Calculated properties

[transition-state theory on r2SCAN+rVV10] model Ru native oxide: disordered RuO2 overlayer on Ru(0001), 3.8 OH per nm², tricarbonyl(trimethylenemethane)ruthenium adsorbed on a full inhibitor layer of acetylacetone (enol) (bound by Hacac + OH* → C5H7O2* + H2O; 2.5 per nm²), 1.57 nm² surface unit cell (remark: not checked against measurements; one patch of a glass that a learned potential made; with estimated vibrations): Arrhenius activation energy for molecular desorption (250 °C) = 0.87 eV, log10 of the attempt frequency for molecular desorption in s⁻¹ at 250 °C = 17.6, log10 of the molecular desorption rate constant in s⁻¹ at 150 °C = 7.1, log10 of the molecular desorption rate constant in s⁻¹ at 250 °C = 9.2, log10 of the molecular desorption rate constant in s⁻¹ at 350 °C = 10.5
[transition-state theory on HSE06-D3(BJ)//r2SCAN+rVV10] amorphous HfO2 with 6.7 OH per nm², tetrakis(dimethylamido)hafnium adsorbed on a full inhibitor layer of CF3C2H4SH (bound by CF3C2H4SH + OH* → C3H4SF3* + H2O; 3.3 per nm²), 1.19 nm² cell (remark: not checked against measurements; one patch of a glass that a learned potential made; with estimated vibrations): Arrhenius activation energy for molecular desorption (250 °C) = 0.70 eV, log10 of the molecular desorption rate constant in s⁻¹ at 150 °C = 10.7, log10 of the molecular desorption rate constant in s⁻¹ at 250 °C = 12.4
[transition-state theory on rev-vdW-DF2//r2SCAN+rVV10] bare copper(111), H2O adsorbed on a full inhibitor layer of diethyl sulfide (bound by Et2S → C4H9S* + ½ H2; 2.7 per nm²), 1.48 nm² surface unit cell (remark: r2SCAN+rVV10 missed its lab check on layers' densities and losses): Arrhenius activation energy for molecular desorption (250 °C) = 0.26 eV, log10 of the molecular desorption rate constant in s⁻¹ at 150 °C = 12.0, log10 of the molecular desorption rate constant in s⁻¹ at 250 °C = 12.7, log10 of the molecular desorption rate constant in s⁻¹ at 350 °C = 13.1
[transition-state theory on optB88-vdW//r2SCAN+rVV10] (OH + H)/Si(100)-(2×1) (1 OH and 1 H per dimer, all OH on the same side of the row), tricarbonyl(trimethylenemethane)ruthenium adsorbed on a full inhibitor layer of (dimethylamino)trimethylsilane (bound by SiMe3(NMe2) + H* → SiC3H9* + C2H7N; 3.4 per nm²), less one molecule per cell,, 1.18 nm² surface unit cell (remark: not checked against measurements; with estimated vibrations): Arrhenius activation energy for molecular desorption (250 °C) = 0.86 eV, log10 of the molecular desorption rate constant in s⁻¹ at 150 °C = 7.3, log10 of the molecular desorption rate constant in s⁻¹ at 250 °C = 9.3, log10 of the molecular desorption rate constant in s⁻¹ at 350 °C = 10.6
[transition-state theory on optB88-vdW//r2SCAN+rVV10] β-Si3N4(0001) with 6.0 OH and 6.0 NH per nm², carrying the product of Mo(cht)(CO)3 → Mo(cht)(CO)2* + CO, H2 adsorbed, 1.50 nm² surface unit cell (remark: not checked against measurements; the precursor's own reaction is doubtful; the slab has a lower form): Arrhenius activation energy for molecular desorption (250 °C) = 0.01 eV, log10 of the molecular desorption rate constant in s⁻¹ at 150 °C = 12.5, log10 of the molecular desorption rate constant in s⁻¹ at 250 °C = 12.6, log10 of the molecular desorption rate constant in s⁻¹ at 350 °C = 12.6, log10 of the molecular desorption rate constant in s⁻¹ at 450 °C = 12.6
[transition-state theory on r2SCAN+rVV10] amorphous MoO3 with 4.1 × 10¹⁴ OH/cm² (model of Mo native oxide), HfCl4 adsorbed on a full inhibitor layer of bis(dimethylamino)dimethylsilane (bound by SiMe2(NMe2)2 + H* → SiC4H12N* + C2H7N; 2.0 per nm²), less one molecule per cell,, 1.46 nm² surface unit cell (remark: not checked against measurements; one patch of a glass that a learned potential made; with estimated vibrations): Arrhenius activation energy for molecular desorption (250 °C) = 1.20 eV, log10 of the attempt frequency for molecular desorption in s⁻¹ at 250 °C = 17.8, log10 of the molecular desorption rate constant in s⁻¹ at 150 °C = 3.5, log10 of the molecular desorption rate constant in s⁻¹ at 250 °C = 6.2, log10 of the molecular desorption rate constant in s⁻¹ at 350 °C = 8.1
[transition-state theory on rev-vdW-DF2//r2SCAN+rVV10] bare tungsten(110), MoCl5 adsorbed on a full inhibitor layer of (dimethylamino)dimethyl(3,3,3-trifluoropropyl)silane (bound by SiMe2(C2H4CF3)(NMe2) → SiC6H13NF3* + CH3*; 1.3 per nm²), less one molecule per cell,, 1.48 nm² surface unit cell (remark: not checked against measurements; with estimated vibrations): Arrhenius activation energy for molecular desorption (400 °C) = 5.80 eV, log10 of the molecular desorption rate constant in s⁻¹ at 250 °C = -37.3, log10 of the molecular desorption rate constant in s⁻¹ at 400 °C = -24.8, log10 of the molecular desorption rate constant in s⁻¹ at 550 °C = -16.9
[transition-state theory on r2SCAN+rVV10] amorphous SiO2 film surface with an areal OH density of 4.1/nm², MoO2Cl2 adsorbed on a full inhibitor layer of phenylphosphonic acid (bound by PhPO3H2 + OH* → PC6H6O3* + H2O; 3.4 per nm²), less one molecule per cell,, 1.45 nm² surface unit cell (remark: not checked against measurements; one patch of a glass that a learned potential made; the slab has a lower form; with estimated vibrations): Arrhenius activation energy for molecular desorption (400 °C) = 1.36 eV, log10 of the attempt frequency for molecular desorption in s⁻¹ at 400 °C = 18.1, log10 of the molecular desorption rate constant in s⁻¹ at 250 °C = 5.0, log10 of the molecular desorption rate constant in s⁻¹ at 400 °C = 7.9, log10 of the molecular desorption rate constant in s⁻¹ at 550 °C = 9.8
[transition-state theory on r2SCAN+rVV10] hydroxylated hexagonal La2O3(0001), with 10.0 OH per nm², bis(ethylcyclopentadienyl)ruthenium adsorbed, 1.20 nm² cell (remark: not checked against measurements; the slab has a lower form; the surface has many forms, and lower ones may exist): Arrhenius activation energy for molecular desorption (250 °C) = 0.89 eV, log10 of the attempt frequency for molecular desorption in s⁻¹ at 250 °C = 17.7, log10 of the molecular desorption rate constant in s⁻¹ at 150 °C = 7.1, log10 of the molecular desorption rate constant in s⁻¹ at 250 °C = 9.2, log10 of the molecular desorption rate constant in s⁻¹ at 350 °C = 10.5, log10 of the molecular desorption rate constant in s⁻¹ at 450 °C = 11.5
[transition-state theory on optB88-vdW//r2SCAN+rVV10] amorphous TiO2 film surface with an areal OH density of 4.1/nm², TiCl4 adsorbed on a full inhibitor layer of (dimethylamino)trimethylsilane (bound by SiMe3(NMe2) + H* → SiC3H9* + C2H7N; 3.4 per nm²), 1.46 nm² surface unit cell (remark: not checked against measurements; one patch of a glass that a learned potential made; with estimated vibrations): Arrhenius activation energy for molecular desorption (250 °C) = 0.94 eV, log10 of the molecular desorption rate constant in s⁻¹ at 150 °C = 7.1, log10 of the molecular desorption rate constant in s⁻¹ at 250 °C = 9.3, log10 of the molecular desorption rate constant in s⁻¹ at 350 °C = 10.7
[transition-state theory on HSE06-D3(BJ)//r2SCAN+rVV10] amorphous Al2O3 film surface with an areal OH density of 7.2/nm², bis(acetylacetonato)dioxomolybdenum adsorbed on a full inhibitor layer of acetylacetone (enol) (bound by Hacac + OH* → C5H7O2* + H2O; 3.6 per nm²), less one molecule per cell,, 1.11 nm² surface unit cell (remark: not checked against measurements; crowded by its periodic images; one patch of a glass that a learned potential made; the slab has a lower form; with estimated vibrations): Arrhenius activation energy for molecular desorption (250 °C) = 1.00 eV, log10 of the molecular desorption rate constant in s⁻¹ at 150 °C = 6.6, log10 of the molecular desorption rate constant in s⁻¹ at 250 °C = 8.9, log10 of the molecular desorption rate constant in s⁻¹ at 350 °C = 10.5
[transition-state theory on optB88-vdW//r2SCAN+rVV10] bare ruthenium(0001), H2 adsorbed on a full inhibitor layer of diethyl sulfide (bound by Et2S → C2H5S* + C2H5*; 2.5 per nm²), 1.57 nm² surface unit cell (remark: r2SCAN+rVV10 missed its lab check on layers' densities and losses; a bond of the adsorbed molecule is much longer than in the gas; the reference surface relaxed to a lower form): Arrhenius activation energy for molecular desorption (250 °C) = 0.23 eV, log10 of the molecular desorption rate constant in s⁻¹ at 150 °C = 11.7, log10 of the molecular desorption rate constant in s⁻¹ at 250 °C = 12.3, log10 of the molecular desorption rate constant in s⁻¹ at 350 °C = 12.6, log10 of the molecular desorption rate constant in s⁻¹ at 450 °C = 12.9
[transition-state theory on optB88-vdW//r2SCAN+rVV10] amorphous WO3 with 4.1 × 10¹⁴ OH/cm² (model of W native oxide), MoCl5 adsorbed on a full inhibitor layer of trimethoxy(propyl)silane (bound by Si(nPr)(OMe)3 + H* → SiC5H13O2* + CH4O; 2.0 per nm²), less one molecule per cell,, 1.46 nm² surface unit cell (remark: not checked against measurements; one patch of a glass that a learned potential made; with estimated vibrations): Arrhenius activation energy for molecular desorption (400 °C) = 1.00 eV, log10 of the molecular desorption rate constant in s⁻¹ at 250 °C = 7.6, log10 of the molecular desorption rate constant in s⁻¹ at 400 °C = 9.8, log10 of the molecular desorption rate constant in s⁻¹ at 550 °C = 11.1
[transition-state theory on rev-vdW-DF2//r2SCAN+rVV10] bare molybdenum(110), MoO2Cl2 adsorbed on a full inhibitor layer of pinacolborane (bound by HBpin → BC6H12O2* + ½ H2; 2.6 per nm²), 1.54 nm² surface unit cell (remark: not checked against measurements; its electronic state is in doubt; the adsorbed precursor is ionized, so this holds only at about one per cell; with estimated vibrations): Arrhenius activation energy for molecular desorption (400 °C) = 0.77 eV, log10 of the molecular desorption rate constant in s⁻¹ at 250 °C = 9.0, log10 of the molecular desorption rate constant in s⁻¹ at 400 °C = 10.7, log10 of the molecular desorption rate constant in s⁻¹ at 550 °C = 11.7
[transition-state theory on r2SCAN+rVV10] distorted cubic TaN(100), bare, bis(ethylcyclopentadienyl)ruthenium adsorbed, 1.54 nm² surface unit cell (remark: not checked against measurements; a structure isn't fully relaxed; the ideal slab's distortion is peculiar to this cell): Arrhenius activation energy for molecular desorption (250 °C) = 1.11 eV, log10 of the attempt frequency for molecular desorption in s⁻¹ at 250 °C = 17.5, log10 of the molecular desorption rate constant in s⁻¹ at 150 °C = 4.3, log10 of the molecular desorption rate constant in s⁻¹ at 250 °C = 6.8, log10 of the molecular desorption rate constant in s⁻¹ at 350 °C = 8.5, log10 of the molecular desorption rate constant in s⁻¹ at 450 °C = 9.7
[transition-state theory on optB88-vdW//r2SCAN+rVV10] clean TiN(100), bis(ethylcyclopentadienyl)ruthenium adsorbed on a full inhibitor layer of acetone (bound by acetone → C3H5O* + ½ H2; 3.4 per nm²), 1.78 nm² surface unit cell (remark: not checked against measurements; with estimated vibrations): Arrhenius activation energy for molecular desorption (250 °C) = 0.77 eV, log10 of the molecular desorption rate constant in s⁻¹ at 150 °C = 9.0, log10 of the molecular desorption rate constant in s⁻¹ at 250 °C = 10.8, log10 of the molecular desorption rate constant in s⁻¹ at 350 °C = 12.0